Calculated properties

Calculations on intermetallic Y₂Pt₂Sn in Cmmm, No. 65 with DFT-r2SCAN yield a colour CIELAB (L*) of 76, a colour CIELAB (a*) of -3, a colour CIELAB (b*) of 3 and a colour CIELAB (C*) of 5.

With DFT-r2SCAN, we obtain for Sc₂AsSe in P4/mmm, No. 123 a colour CIELAB (L*) of 61, a colour CIELAB (a*) of -1, a colour CIELAB (b*) of -2 and a colour CIELAB (C*) of 3.

Calculations on FeIrCuGa in F-43m with DFT-r2SCAN yield a colour CIELAB (L*) of 74, a colour CIELAB (a*) of 9, a colour CIELAB (b*) of 2 and a colour CIELAB (C*) of 9.

Calculations on Mg2Pt5In in Pbam with DFT-r2SCAN yield a colour CIELAB (L*) of 86, a colour CIELAB (a*) of -1, a colour CIELAB (b*) of 5 and a colour CIELAB (C*) of 5.

With DFT-r2SCAN, we obtain for the indium selenide In₅Se in C2/m, No. 12 a colour CIELAB (L*) of 87, a colour CIELAB (a*) of -1, a colour CIELAB (b*) of 1 and a colour CIELAB (C*) of 1.

With DFT-r2SCAN, we obtain for intermetallic WAl₂ in Cmcm, No. 63 a colour CIELAB (L*) of 73, a colour CIELAB (a*) of -1, a colour CIELAB (b*) of -3 and a colour CIELAB (C*) of 3.

Calculations on Sc2PdSn in P21/m with DFT-r2SCAN yield a colour CIELAB (L*) of 76, a colour CIELAB (a*) of 2, a colour CIELAB (b*) of 8 and a colour CIELAB (C*) of 9.

With DFT-r2SCAN, we obtain for intermetallic Hf₂RhAl₃ in R3̄m, No. 166 a colour CIELAB (L*) of 79, a colour CIELAB (a*) of 0.00, a colour CIELAB (b*) of 8 and a colour CIELAB (C*) of 8.

Calculations on the barium palladium gold germanide Ba₂Pd₃AuGe₄ in P4̄m2, No. 115 with DFT-r2SCAN yield a colour CIELAB (L*) of 81, a colour CIELAB (a*) of -4, a colour CIELAB (b*) of 18 and a colour CIELAB (C*) of 18.

Calculations on intermetallic MgPt₆Cu in Fm3̄m, No. 225 with DFT-r2SCAN yield a colour CIELAB (L*) of 87, a colour CIELAB (a*) of 1, a colour CIELAB (b*) of 5 and a colour CIELAB (C*) of 5.

With DFT-r2SCAN, we obtain for intermetallic Hf₂Pt₃Cu in P4mm, No. 99 a colour CIELAB (L*) of 69, a colour CIELAB (a*) of -3, a colour CIELAB (b*) of -4 and a colour CIELAB (C*) of 5.

With r2SCAN+U, we obtain for the barium niobium vanadium oxide Ba₄Nb₃VO₁₂ in Im3̄m, No. 229 a colour CIELAB (L*) of 31, a colour CIELAB (a*) of 21, a colour CIELAB (b*) of -6 and a colour CIELAB (C*) of 22.

Calculations on ordered TaW₀.₇₅Mo₀.₂₅ in Pmmm, No. 47 with DFT-r2SCAN yield a colour CIELAB (L*) of 75, a colour CIELAB (a*) of 4, a colour CIELAB (b*) of 0.00 and a colour CIELAB (C*) of 4.

Calculations on intermetallic Pu₂TcIn in P4/mmm, No. 123 with DFT-r2SCAN yield a colour CIELAB (L*) of 83, a colour CIELAB (a*) of -1, a colour CIELAB (b*) of 5 and a colour CIELAB (C*) of 5.

With DFT-r2SCAN, we obtain for intermetallic Pd₆AuBi in P4/mmm, No. 123 a colour CIELAB (L*) of 83, a colour CIELAB (a*) of 1, a colour CIELAB (b*) of 2 and a colour CIELAB (C*) of 2.

With DFT-r2SCAN, we obtain for the magnesium ruthenium silicide MgRu₂Si₂ in I4/mmm, No. 139 a colour CIELAB (L*) of 79, a colour CIELAB (a*) of 0.00, a colour CIELAB (b*) of 8 and a colour CIELAB (C*) of 8.

Calculations on Rh₁₂La₄B₃As in Im3̄m, No. 229 with DFT-r2SCAN yield a colour CIELAB (L*) of 76, a colour CIELAB (a*) of 2, a colour CIELAB (b*) of 4 and a colour CIELAB (C*) of 4.

Calculations on intermetallic Zr₄CuAg in P4/mmm, No. 123 with DFT-r2SCAN yield a colour CIELAB (L*) of 80, a colour CIELAB (a*) of 1, a colour CIELAB (b*) of -5 and a colour CIELAB (C*) of 5.

With DFT-r2SCAN, we obtain for the calcium palladium gallium silicide Ca₂Pd₃Ga₄Si in P4̄m2, No. 115 a colour CIELAB (L*) of 81, a colour CIELAB (a*) of 2, a colour CIELAB (b*) of 10 and a colour CIELAB (C*) of 10.

With DFT-r2SCAN, we obtain for Nb3Rh2Ir in P4/mmm a colour CIELAB (L*) of 82, a colour CIELAB (a*) of -2, a colour CIELAB (b*) of -1 and a colour CIELAB (C*) of 2.

Calculations on TiRhCuIn in F-43m with DFT-r2SCAN yield a colour CIELAB (L*) of 76, a colour CIELAB (a*) of 2, a colour CIELAB (b*) of 2 and a colour CIELAB (C*) of 3.

Calculations on La2Rh5Zn2In in P4/mbm with DFT-r2SCAN yield a colour CIELAB (L*) of 76, a colour CIELAB (a*) of 0.00, a colour CIELAB (b*) of 7 and a colour CIELAB (C*) of 7.

Calculations on the praseodymium nickel germanide PrNi₂Ge₂ in I4/mmm, No. 139 with DFT-r2SCAN yield a colour CIELAB (L*) of 68, a colour CIELAB (a*) of 0.00, a colour CIELAB (b*) of -2 and a colour CIELAB (C*) of 2.

Calculations on the erbium rhodium silicide ErRh₃Si₂ in Imma, No. 74 with DFT-r2SCAN yield a colour CIELAB (L*) of 78, a colour CIELAB (a*) of -3, a colour CIELAB (b*) of 9 and a colour CIELAB (C*) of 9.